Calculated properties

ordered ZrW0.5Mo0.5S4 in Pmm2, No. 25, neutral F at an interstitial site, simulation box of 24 atoms | GFN1-xTB (tight binding) (remark: doubtful: the cell, or its vacuum, may be too small for this result) | DOS near E_F (about ±0.4 eV) 0.586 states/eV per atom
Ba1 Ga1 Mg1 in P4/nmm, No. 129, Ca-for-Mg substitution, 1/8 substitution | r2SCAN | lattice parameter a 4.825 Å | c 8.052 Å | mean dopant–neighbour distance over the 4 closest atoms 3.029 Å | per-atom volume change ΔV/V_0 2.317 %
Cr4 S8 Sn1 in F-43m, No. 216, (110) surface, 10.6 Å slab | HSE12s | largest local magnetic moment (spin contribution) 3.089 μB
Ca3 Cl1 I2 P1 in P4/mmm, No. 123 | r²SCAN-L | ΔH_f -1.82 eV/atom
Bi1 Sb2 Sc4 in I-42d, No. 122, neutral Sc interstitial, simulation box of 28 atoms | r2SCAN | DOS near E_F (about ±0.4 eV) 0.952 states/eV per atom
ordered InP0.8Sb0.2 in Cm, No. 8 | PBEsol | VRH shear modulus G 29.10 GPa | Young's modulus (Voigt–Reuss–Hill average) 75.20 GPa | Poisson's ratio (Hill) 0.292 | Vickers hardness (empirical model) 4.394 GPa | v_L (polycrystal) 4.434 km/s | polycrystalline transverse sound velocity 2.403 km/s
B2 N1 P1 in Pmn21, No. 31, (100) surface, 12.9 Å slab | HSE06 | IP 5.42 eV
CdHgS2 in Pmc21, (010) surface, 21.5 Å film | vdW-DF3-opt2 | calculated VBM–CBM gap 0.49 eV
Mg1 O10 P2 V2 in C2/m, No. 12, neutral P interstitial, simulation box of 30 atoms | vdW-DF-cx | M_tot per cell 7 μB | largest local magnetic moment (spin contribution) 2.201 μB
Br2 I4 Pt1 Rb2 in I4/mmm, No. 139, Cl-for-Br substitution, 1/8 substitution | HSE06 | calculated widest DOS gap near the Fermi level E_F 1.226 eV | calculated electronic gap between occupied and empty levels 1.226 eV
Ag5 Eu1 in P6/mmm, No. 191, K-for-Eu substitution, 1/6 substitution | PBEsol | DOS near E_F (about ±0.4 eV) 1.254 states/eV per atom | electron spin polarization in an energy window around E_F 71.55 % | M_tot per cell 35.89 μB | largest local magnetic moment (spin contribution) 6.880 μB
Ga2 In1 Sb3 in C2221, No. 20, (110) surface, 12.0 Å slab | HSE06 | E_vac − E_F 4.23 eV